Relaxed structures from a DFT study of SiH2I2 adsorbed on Si-terminated NbSi2(10-12) precovered with 7.8 CH3O per nm²

They can include metastable forms and reference structures, such as a clean host or a free molecule. Learned potentials proposed many of the starting structures, and made any amorphous part.

A slab (C12H38I2Nb27O12Si61), relaxed in rev-vdW-DF2 with the first 45 atoms held:
152
Lattice="14.3393 0 0 -4.658 10.7008 0 0 0 27.5" pbc="T T F"
Si 10.837 1.617 6
Si 6.56 2.243 6.037
Si -0.275 5.184 6
Si 9.787 5.81 6.037
Si 2.952 8.751 6
Si -1.325 9.377 6.037
Si 13.782 0.504 6.487
Si 2.67 4.071 6.487
Si 5.897 7.638 6.487
Nb 8.364 0.541 6.881
Si 4.105 1.081 6.863
Nb 11.592 4.108 6.881
Si 7.332 4.648 6.863
Nb 0.479 7.674 6.881
Si 10.559 8.215 6.863
Nb 0.284 2.986 7.313
Nb 3.511 6.553 7.313
Nb 6.738 10.12 7.313
Nb 1.702 0.082 7.744
Nb 4.929 3.648 7.744
Nb 8.156 7.215 7.744
Si 9.119 3.031 7.763
Si -1.993 6.598 7.763
Si 1.234 10.165 7.763
Si 12.238 1.901 8.138
Si 1.126 5.468 8.138
Si 4.353 9.035 8.138
Si 6.803 2.023 8.588
Si 2.526 2.649 8.626
Si 10.03 5.59 8.588
Si 5.753 6.216 8.626
Si -1.082 9.157 8.588
Si 8.981 9.783 8.626
Si 9.748 0.911 9.076
Si -1.364 4.478 9.076
Si 1.863 8.045 9.076
Nb 4.331 0.947 9.47
Si 0.071 1.487 9.451
Nb 7.558 4.514 9.47
Si 3.298 5.054 9.451
Nb 10.785 8.081 9.47
Si 6.525 8.621 9.451
Nb 10.589 3.393 9.901
Nb -0.523 6.96 9.901
Nb 2.704 10.526 9.901
Nb 12.019 0.501 10.309
Si 5.097 3.434 10.323
Nb 0.907 4.068 10.31
Si 8.325 7.001 10.323
Nb 4.134 7.635 10.31
Si -2.788 10.568 10.323
Si 8.224 2.287 10.695
Si 11.451 5.853 10.696
Si 0.339 9.42 10.695
Si 2.727 2.449 11.241
Si 12.816 3.058 11.246
Si 5.954 6.015 11.238
Si 1.704 6.625 11.246
Si 9.181 9.582 11.24
Si 4.93 10.193 11.246
Si 5.726 1.355 11.721
Si 8.955 4.921 11.723
Si -2.158 8.488 11.724
Nb 0.302 1.407 11.99
Nb 3.53 4.974 11.991
Nb 6.756 8.541 11.99
Si 10.416 1.875 12.094
Si -0.694 5.441 12.095
Si 2.533 9.008 12.094
Nb 3.366 0.223 12.413
Nb 6.594 3.79 12.413
Nb 9.821 7.357 12.412
Si 12.081 0.341 12.948
Nb 7.962 0.828 12.871
Si 0.97 3.905 12.95
Nb 11.191 4.392 12.873
Nb 0.077 7.959 12.872
Si 4.199 7.476 12.95
Si 4.234 2.814 13.142
Si 7.459 6.382 13.138
Si -3.653 9.948 13.141
Si 8.87 3.145 13.444
Si -2.243 6.709 13.443
Si 0.983 10.274 13.437
Si 13.423 1.946 14.127
Si 2.309 5.515 14.126
Si 5.536 9.094 14.122
O 3.669 1.629 14.29
O 6.886 5.197 14.281
O 10.117 8.762 14.286
O 12.477 3.362 14.531
O 1.356 6.927 14.532
O 4.588 10.509 14.529
O 6.55 0.352 14.674
O 9.784 3.921 14.683
O -1.339 7.488 14.687
H 10.445 1.394 15.174
H 1.882 2.223 15.193
H -0.671 4.954 15.176
H 5.087 5.764 15.179
H 2.544 8.523 15.17
H 8.324 9.359 15.177
C 2.868 1.819 15.461
C 6.084 5.39 15.451
C 9.306 8.945 15.45
C 9.693 0.699 15.575
C -1.414 4.249 15.58
C 1.802 7.819 15.576
O -0.461 1.449 15.673
O 2.772 5.027 15.674
O 5.983 8.602 15.673
H 6.02 1.99 15.84
H 9.193 5.6 15.762
H -1.931 9.128 15.822
H 2.727 0.835 15.936
C 6.134 0.896 15.922
H 8.824 1.267 15.933
H 5.97 4.411 15.945
C 9.346 4.517 15.903
C -1.777 8.041 15.925
H 9.152 7.957 15.912
H 0.93 8.377 15.942
H 12.054 4.805 15.95
H 6.588 6.104 16.121
H 5.174 0.454 16.231
H 3.386 2.505 16.15
H 8.402 4.056 16.233
H -2.724 7.57 16.237
H 9.819 9.621 16.152
H 10.136 0.132 16.405
H -0.958 3.68 16.401
H 2.257 7.255 16.401
H 12.549 0.217 16.706
H 6.896 0.664 16.683
H 1.454 3.789 16.713
H 10.111 4.349 16.677
H 4.651 7.375 16.703
H -1.012 7.846 16.693
C 5.067 8.397 16.741
H 4.221 9.105 16.715
C 12.984 1.229 16.758
H 12.152 1.954 16.772
C 1.885 4.803 16.762
H 1.049 5.524 16.781
H 13.551 1.324 17.698
H 2.456 4.901 17.701
H 5.609 8.527 17.693
H 5.258 5.626 18.437
I 8.248 6.807 18.971
I 6.927 2.936 19.163
Si 6.339 5.314 19.41
H 5.893 5.535 20.811

A slab (C12H38I2Nb27O12Si61), relaxed in rev-vdW-DF2 with the first 45 atoms held:
152
Lattice="14.3393 0 0 -4.658 10.7008 0 0 0 27.5" pbc="T T F"
Si 10.837 1.617 6
Si 6.56 2.243 6.037
Si -0.275 5.184 6
Si 9.787 5.81 6.037
Si 2.952 8.751 6
Si -1.325 9.377 6.037
Si 13.782 0.504 6.487
Si 2.67 4.071 6.487
Si 5.897 7.638 6.487
Nb 8.364 0.541 6.881
Si 4.105 1.081 6.863
Nb 11.592 4.108 6.881
Si 7.332 4.648 6.863
Nb 0.479 7.674 6.881
Si 10.559 8.215 6.863
Nb 0.284 2.986 7.313
Nb 3.511 6.553 7.313
Nb 6.738 10.12 7.313
Nb 1.702 0.082 7.744
Nb 4.929 3.648 7.744
Nb 8.156 7.215 7.744
Si 9.119 3.031 7.763
Si -1.993 6.598 7.763
Si 1.234 10.165 7.763
Si 12.238 1.901 8.138
Si 1.126 5.468 8.138
Si 4.353 9.035 8.138
Si 6.803 2.023 8.588
Si 2.526 2.649 8.626
Si 10.03 5.59 8.588
Si 5.753 6.216 8.626
Si -1.082 9.157 8.588
Si 8.981 9.783 8.626
Si 9.748 0.911 9.076
Si -1.364 4.478 9.076
Si 1.863 8.045 9.076
Nb 4.331 0.947 9.47
Si 0.071 1.487 9.451
Nb 7.558 4.514 9.47
Si 3.298 5.054 9.451
Nb 10.785 8.081 9.47
Si 6.525 8.621 9.451
Nb 10.589 3.393 9.901
Nb -0.523 6.96 9.901
Nb 2.704 10.526 9.901
Nb 12.019 0.501 10.309
Si 5.097 3.434 10.323
Nb 0.907 4.068 10.31
Si 8.325 7.001 10.323
Nb 4.134 7.635 10.31
Si -2.788 10.568 10.323
Si 8.224 2.287 10.695
Si 11.451 5.853 10.696
Si 0.339 9.42 10.695
Si 2.727 2.449 11.241
Si 12.816 3.058 11.246
Si 5.954 6.015 11.238
Si 1.704 6.625 11.247
Si 9.181 9.582 11.239
Si 4.93 10.193 11.246
Si 5.726 1.355 11.722
Si 8.954 4.921 11.723
Si -2.158 8.488 11.724
Nb 0.302 1.407 11.99
Nb 3.53 4.974 11.99
Nb 6.756 8.541 11.989
Si 10.416 1.875 12.094
Si -0.694 5.441 12.095
Si 2.533 9.008 12.094
Nb 3.366 0.223 12.413
Nb 6.594 3.79 12.414
Nb 9.821 7.357 12.413
Si 12.081 0.341 12.947
Nb 7.962 0.828 12.871
Si 0.97 3.905 12.95
Nb 11.19 4.392 12.873
Nb 0.077 7.959 12.873
Si 4.199 7.476 12.95
Si 4.234 2.814 13.143
Si 7.458 6.382 13.139
Si -3.653 9.948 13.14
Si 8.87 3.145 13.444
Si -2.243 6.709 13.443
Si 0.983 10.275 13.437
Si 13.423 1.946 14.127
Si 2.309 5.514 14.126
Si 5.537 9.094 14.122
O 3.668 1.629 14.29
O 6.885 5.198 14.283
O 10.117 8.763 14.285
O 12.478 3.362 14.531
O 1.357 6.927 14.532
O 4.589 10.509 14.529
O 6.551 0.351 14.676
O 9.784 3.921 14.683
O -1.339 7.488 14.688
H 10.446 1.397 15.171
H 1.882 2.226 15.193
H -0.674 4.957 15.175
H 5.088 5.777 15.177
H 2.544 8.524 15.17
H 8.327 9.374 15.173
C 9.302 8.948 15.448
C 2.868 1.819 15.461
C 6.081 5.393 15.451
C 9.696 0.699 15.574
C -1.413 4.249 15.579
C 1.803 7.818 15.576
O -0.46 1.449 15.672
O 2.772 5.025 15.673
O 5.985 8.602 15.673
H 6.012 1.993 15.833
H 9.2 5.602 15.761
H -1.931 9.131 15.818
H 2.723 0.835 15.934
C 6.133 0.901 15.921
H 8.827 1.266 15.935
H 5.957 4.414 15.941
C 9.346 4.519 15.902
C -1.779 8.044 15.924
H 9.135 7.959 15.902
H 0.931 8.373 15.945
H 12.054 4.802 15.953
H 6.589 6.101 16.125
H 5.176 0.454 16.234
H 3.387 2.502 16.152
H 8.399 4.064 16.23
H -2.725 7.575 16.236
H 9.82 9.613 16.156
H 10.143 0.133 16.403
H -0.954 3.68 16.399
H 2.262 7.253 16.4
H 12.559 0.217 16.717
H 6.898 0.677 16.682
H 1.462 3.788 16.723
H 10.109 4.346 16.678
H 4.658 7.378 16.712
H -1.014 7.851 16.693
C 5.072 8.401 16.744
H 4.224 9.107 16.714
C 12.988 1.233 16.76
H 12.151 1.952 16.768
C 1.886 4.805 16.763
H 1.045 5.521 16.775
H 13.554 1.34 17.699
H 2.456 4.915 17.701
H 5.614 8.538 17.694
H 5.273 5.685 18.485
I 8.287 6.828 18.958
I 6.923 2.969 19.154
Si 6.372 5.353 19.431
H 5.961 5.569 20.843

A slab (C12H38I2Nb27O12Si61), relaxed in rev-vdW-DF2 with the first 45 atoms held:
152
Lattice="14.3393 0 0 -4.658 10.7008 0 0 0 27.5" pbc="T T F"
Si 10.837 1.617 6
Si 6.56 2.243 6.037
Si -0.275 5.184 6
Si 9.787 5.81 6.037
Si 2.952 8.751 6
Si -1.325 9.377 6.037
Si 13.782 0.504 6.487
Si 2.67 4.071 6.487
Si 5.897 7.638 6.487
Nb 8.364 0.541 6.881
Si 4.105 1.081 6.863
Nb 11.592 4.108 6.881
Si 7.332 4.648 6.863
Nb 0.479 7.674 6.881
Si 10.559 8.215 6.863
Nb 0.284 2.986 7.313
Nb 3.511 6.553 7.313
Nb 6.738 10.12 7.313
Nb 1.702 0.082 7.744
Nb 4.929 3.648 7.744
Nb 8.156 7.215 7.744
Si 9.119 3.031 7.763
Si -1.993 6.598 7.763
Si 1.234 10.165 7.763
Si 12.238 1.901 8.138
Si 1.126 5.468 8.138
Si 4.353 9.035 8.138
Si 6.803 2.023 8.588
Si 2.526 2.649 8.626
Si 10.03 5.59 8.588
Si 5.753 6.216 8.626
Si -1.082 9.157 8.588
Si 8.981 9.783 8.626
Si 9.748 0.911 9.076
Si -1.364 4.478 9.076
Si 1.863 8.045 9.076
Nb 4.331 0.947 9.47
Si 0.071 1.487 9.451
Nb 7.558 4.514 9.47
Si 3.298 5.054 9.451
Nb 10.785 8.081 9.47
Si 6.525 8.621 9.451
Nb 10.589 3.393 9.901
Nb -0.523 6.96 9.901
Nb 2.704 10.526 9.901
Si 5.059 3.443 10.328
Nb 0.904 4.077 10.337
Si 8.328 7.005 10.332
Nb 4.112 7.596 10.251
Si -2.77 10.539 10.303
Nb 12.002 0.52 10.374
Si 8.233 2.283 10.696
Si 11.413 5.871 10.733
Si 0.308 9.403 10.706
Si 9.213 9.498 11.027
Si 2.753 2.415 11.206
Si 5.933 5.96 11.162
Si 1.705 6.662 11.217
Si 4.97 10.25 11.243
Si 12.81 3.047 11.284
Si 5.71 1.357 11.702
Si 8.955 4.907 11.722
Si -2.141 8.429 11.751
Nb 0.291 1.372 12.036
Si 10.401 1.881 12.034
Nb 3.509 4.967 12.011
Nb 6.724 8.515 12.023
Si -0.777 5.417 12.066
Si 2.474 9.042 12.146
Nb 3.305 0.193 12.409
Nb 6.583 3.769 12.381
Nb 9.768 7.376 12.508
Si 4.389 7.866 12.778
Nb 7.951 0.812 12.856
Si 1.276 3.762 12.889
Nb 11.191 4.436 12.883
Nb 0.121 7.964 12.904
Si 7.395 6.313 13.078
Si 8.172 10.452 13.051
Si -3.653 9.836 13.175
Si 4.205 2.779 13.27
Si 8.869 3.123 13.407
Si 0.919 10.373 13.478
O 4.024 6.438 13.694
Si -2.26 6.799 13.676
Si 0.894 5.728 14.019
Si -0.494 2.54 14.125
O 6.883 5.136 14.236
Si 5.991 9.414 14.289
O -2.432 10 14.441
O 12.401 3.402 14.511
O 4.788 10.643 14.509
O 6.616 0.368 14.668
O 9.599 3.931 14.729
O 7.421 10.471 14.781
O 4.204 2.478 14.946
C 3.513 6.587 15.024
H 2.66 7.287 15.029
H 1.967 1.229 15.145
H 10.46 1.627 15.2
H 5.174 4.944 15.345
H 3.197 5.601 15.374
C 2.187 0.226 15.52
C 9.704 0.905 15.542
C 6.215 5.231 15.493
I 9.219 7.373 15.509
O 0.066 2.208 15.638
O 0.834 5.197 15.636
H 2.504 3.436 15.685
H 4.302 6.974 15.668
O 5.872 8.549 15.729
H 8.769 1.423 15.755
C 12.282 4.005 15.822
H 11.451 4.708 15.791
H 6.578 1.991 15.949
H 6.295 6.255 15.882
I 0.17 8.513 15.879
H 3.172 0.205 16.006
C 6.39 0.908 15.974
C 3.487 3.056 16.01
Si -2.413 7.513 15.984
H 9.074 10.642 16.011
C 9.218 3.85 16.105
H -1.14 4.55 16.06
C 7.984 10.635 16.098
H 8.218 3.406 16.188
H 6.675 4.53 16.201
H 5.353 0.738 16.283
H -3.239 10.626 16.251
H 10.05 0.424 16.468
H 12.289 0.881 16.528
H 4.052 3.882 16.48
H 9.201 4.859 16.539
H 12.081 3.226 16.573
H 7.066 0.407 16.686
H 9.923 3.225 16.673
H 4.117 9.177 16.694
H 7.672 9.783 16.713
H 3.332 2.292 16.791
H -2.73 8.723 16.794
C 1.237 5.582 16.941
H 1.883 6.47 16.949
C 5.117 8.763 16.911
C 0.199 2.369 17.025
H -2.244 6.455 17.049
H 1.218 2.079 17.325
H 0.021 3.402 17.344
H 1.784 4.742 17.403
H 4.99 7.795 17.425
H -0.507 1.715 17.565
H 0.351 5.813 17.557
H 5.643 9.438 17.609

A slab (C12H38I2Nb27O12Si61), relaxed in rev-vdW-DF2 with the first 45 atoms held:
152
Lattice="14.3393 0 0 -4.658 10.7008 0 0 0 27.5" pbc="T T F"
Si 10.837 1.617 6
Si 6.56 2.243 6.037
Si -0.275 5.184 6
Si 9.787 5.81 6.037
Si 2.952 8.751 6
Si -1.325 9.377 6.037
Si 13.782 0.504 6.487
Si 2.67 4.071 6.487
Si 5.897 7.638 6.487
Nb 8.364 0.541 6.881
Si 4.105 1.081 6.863
Nb 11.592 4.108 6.881
Si 7.332 4.648 6.863
Nb 0.479 7.674 6.881
Si 10.559 8.215 6.863
Nb 0.284 2.986 7.313
Nb 3.511 6.553 7.313
Nb 6.738 10.12 7.313
Nb 1.702 0.082 7.744
Nb 4.929 3.648 7.744
Nb 8.156 7.215 7.744
Si 9.119 3.031 7.763
Si -1.993 6.598 7.763
Si 1.234 10.165 7.763
Si 12.238 1.901 8.138
Si 1.126 5.468 8.138
Si 4.353 9.035 8.138
Si 6.803 2.023 8.588
Si 2.526 2.649 8.626
Si 10.03 5.59 8.588
Si 5.753 6.216 8.626
Si -1.082 9.157 8.588
Si 8.981 9.783 8.626
Si 9.748 0.911 9.076
Si -1.364 4.478 9.076
Si 1.863 8.045 9.076
Nb 4.331 0.947 9.47
Si 0.071 1.487 9.451
Nb 7.558 4.514 9.47
Si 3.298 5.054 9.451
Nb 10.785 8.081 9.47
Si 6.525 8.621 9.451
Nb 10.589 3.393 9.901
Nb -0.523 6.96 9.901
Nb 2.704 10.526 9.901
Nb 12.019 0.501 10.309
Si 5.098 3.434 10.322
Nb 0.907 4.068 10.309
Si 8.325 7.001 10.324
Nb 4.134 7.634 10.309
Si -2.788 10.568 10.323
Si 8.225 2.286 10.695
Si 11.451 5.853 10.697
Si 0.339 9.42 10.695
Si 2.726 2.448 11.237
Si 12.815 3.059 11.247
Si 5.954 6.015 11.24
Si 1.702 6.625 11.246
Si 9.181 9.582 11.24
Si 4.931 10.192 11.246
Si 5.727 1.355 11.722
Si 8.954 4.921 11.725
Si -2.159 8.488 11.725
Nb 0.301 1.407 11.99
Nb 3.528 4.974 11.989
Nb 6.757 8.54 11.99
Si 10.418 1.875 12.095
Si -0.696 5.443 12.095
Si 2.533 9.007 12.094
Nb 3.367 0.224 12.413
Nb 6.594 3.79 12.413
Nb 9.82 7.357 12.415
Si 12.081 0.339 12.947
Nb 7.964 0.825 12.871
Si 0.968 3.907 12.947
Nb 11.19 4.394 12.875
Si 4.195 7.471 12.948
Nb 0.078 7.96 12.874
Si 4.231 2.817 13.136
Si 7.458 6.38 13.142
Si -3.655 9.949 13.142
Si 8.87 3.142 13.444
Si -2.243 6.713 13.447
Si 0.986 10.276 13.44
Si 13.42 1.948 14.125
Si 2.31 5.512 14.128
Si 5.535 9.077 14.125
O 3.655 1.63 14.274
O 6.889 5.195 14.289
O 10.111 8.767 14.287
O 12.474 3.364 14.532
O 1.362 6.928 14.532
O 4.59 10.493 14.529
O 6.559 0.351 14.681
O 9.776 3.92 14.688
O -1.331 7.489 14.689
H 10.422 1.397 15.17
H 1.862 2.234 15.16
H -0.672 4.957 15.17
H 5.097 5.784 15.185
H 2.558 8.516 15.177
H 8.322 9.367 15.185
C 2.84 1.815 15.436
C 6.082 5.38 15.457
C 9.307 8.961 15.456
C 9.696 0.677 15.578
C -1.414 4.253 15.577
C 1.809 7.816 15.579
O -0.467 1.452 15.672
H 5.974 2.053 15.726
O 2.767 5.017 15.673
O 5.99 8.58 15.671
H 9.185 5.565 15.817
H -1.919 9.172 15.765
H 2.679 0.827 15.893
C 6.11 0.971 15.883
H 5.938 4.394 15.927
C 9.341 4.478 15.925
H 12.056 4.812 15.948
H 9.162 7.978 15.932
C -1.766 8.089 15.907
H 0.94 8.38 15.941
H 8.823 1.218 15.965
H 3.356 2.483 16.142
H 9.825 9.647 16.144
H 5.151 0.529 16.199
H 8.397 4.007 16.243
H 6.595 6.064 16.151
H -2.71 7.631 16.241
H 10.173 0.11 16.388
H -0.956 3.687 16.399
H 2.257 7.248 16.406
H 6.859 0.803 16.673
H 12.105 1.939 16.712
H 1.471 3.777 16.739
H 10.11 4.289 16.69
H 4.667 7.353 16.715
H -0.998 7.924 16.68
H 12.603 0.228 16.783
C 12.978 1.266 16.762
C 1.876 4.804 16.762
H 1.023 5.505 16.752
C 5.097 8.368 16.758
H 4.26 9.088 16.764
H 13.523 1.466 17.7
H 2.436 4.939 17.702
H 5.662 8.476 17.698
H 0.459 10.216 18.617
I -2.741 10.666 18.957
I 4.954 2.731 19.091
Si 4.285 0.391 19.486
H 4.503 0.086 20.924

A slab (C12H38I2Nb27O12Si61), relaxed in rev-vdW-DF2 with the first 45 atoms held:
152
Lattice="14.3393 0 0 -4.658 10.7008 0 0 0 27.5" pbc="T T F"
Si 10.837 1.617 6
Si 6.56 2.243 6.037
Si -0.275 5.184 6
Si 9.787 5.81 6.037
Si 2.952 8.751 6
Si -1.325 9.377 6.037
Si 13.782 0.504 6.487
Si 2.67 4.071 6.487
Si 5.897 7.638 6.487
Nb 8.364 0.541 6.881
Si 4.105 1.081 6.863
Nb 11.592 4.108 6.881
Si 7.332 4.648 6.863
Nb 0.479 7.674 6.881
Si 10.559 8.215 6.863
Nb 0.284 2.986 7.313
Nb 3.511 6.553 7.313
Nb 6.738 10.12 7.313
Nb 1.702 0.082 7.744
Nb 4.929 3.648 7.744
Nb 8.156 7.215 7.744
Si 9.119 3.031 7.763
Si -1.993 6.598 7.763
Si 1.234 10.165 7.763
Si 12.238 1.901 8.138
Si 1.126 5.468 8.138
Si 4.353 9.035 8.138
Si 6.803 2.023 8.588
Si 2.526 2.649 8.626
Si 10.03 5.59 8.588
Si 5.753 6.216 8.626
Si -1.082 9.157 8.588
Si 8.981 9.783 8.626
Si 9.748 0.911 9.076
Si -1.364 4.478 9.076
Si 1.863 8.045 9.076
Nb 4.331 0.947 9.47
Si 0.071 1.487 9.451
Nb 7.558 4.514 9.47
Si 3.298 5.054 9.451
Nb 10.785 8.081 9.47
Si 6.525 8.621 9.451
Nb 10.589 3.393 9.901
Nb -0.523 6.96 9.901
Nb 2.704 10.526 9.901
Si 5.064 3.451 10.325
Nb 0.902 4.086 10.328
Si 8.324 6.996 10.327
Nb 4.111 7.598 10.254
Si -2.77 10.536 10.3
Nb 12.008 0.518 10.376
Si 8.243 2.281 10.694
Si 11.412 5.874 10.738
Si 0.297 9.402 10.71
Si 9.21 9.488 11.043
Si 2.754 2.441 11.184
Si 5.935 5.964 11.158
Si 1.697 6.671 11.22
Si 4.97 10.25 11.238
Si 12.816 3.054 11.284
Si 5.733 1.375 11.698
Si 8.964 4.897 11.723
Si -2.163 8.446 11.822
Nb 0.306 1.376 12.01
Si 10.416 1.88 12.041
Nb 3.508 4.983 12.007
Nb 6.72 8.512 12.015
Si -0.786 5.419 12.072
Si 2.484 9.031 12.134
Nb 3.323 0.246 12.359
Nb 6.598 3.772 12.374
Nb 9.759 7.342 12.489
Si 4.394 7.862 12.784
Nb 7.96 0.811 12.858
Si 1.273 3.778 12.867
Nb 11.201 4.429 12.898
Nb 0.105 7.977 12.928
Si 8.118 10.53 13.003
Si 7.389 6.312 13.075
Si 4.229 2.802 13.222
Si -3.698 9.826 13.208
Si 8.88 3.118 13.411
Si 0.944 10.356 13.441
O 4.012 6.444 13.707
Si -2.278 6.807 13.712
Si 0.877 5.732 14.015
Si -0.453 2.507 14.109
O 6.869 5.123 14.221
Si 5.998 9.415 14.285
O 12.454 3.364 14.524
O 4.78 10.628 14.519
H -1.354 10.638 14.609
O 6.595 0.367 14.655
O 9.628 3.913 14.734
O 7.412 10.493 14.755
O 4.202 2.419 14.88
O -3.287 9.847 14.881
H 1.984 1.137 14.969
C 3.498 6.601 15.037
H 2.651 7.306 15.039
C 2.349 0.127 15.174
H 10.437 1.62 15.21
H 5.144 4.922 15.305
H 3.175 5.618 15.391
C 6.186 5.194 15.471
I 9.162 7.328 15.471
C 9.697 0.886 15.558
O 0.197 2.173 15.58
H 2.505 3.399 15.602
O 0.806 5.171 15.614
H 4.29 6.983 15.681
O 5.895 8.536 15.716
H 8.757 1.388 15.79
H 11.555 4.669 15.84
C 3.471 2.99 15.943
C 12.312 3.886 15.866
H 6.272 6.207 15.887
I 0.109 8.471 15.895
H 9.11 10.559 15.936
C 6.359 0.873 15.973
H 6.551 1.956 15.977
Si -2.537 7.508 16.038
C 9.229 3.844 16.106
C 8.025 10.622 16.06
H 2.641 0.033 16.234
H 8.218 3.422 16.176
H -1.081 4.317 16.201
H 6.632 4.47 16.168
H 5.32 0.696 16.27
H 4.046 3.793 16.44
H 10.067 0.402 16.473
H 12.382 0.877 16.508
H 11.985 3.081 16.542
H 9.23 4.852 16.539
H 7.028 0.353 16.676
H 3.278 2.212 16.7
H 9.913 3.203 16.682
H 4.166 9.156 16.732
H 7.684 9.782 16.676
C 1.184 5.534 16.93
C 5.173 8.743 16.919
C 0.307 2.12 16.978
H -2.333 6.37 17.015
H 1.78 6.454 16.97
H -2.794 8.646 16.974
H 0.679 1.125 17.274
H 1.025 2.874 17.328
H 1.778 4.713 17.369
H 5.061 7.773 17.431
H -0.652 2.298 17.489
H 0.284 5.691 17.549
H 5.715 9.415 17.607
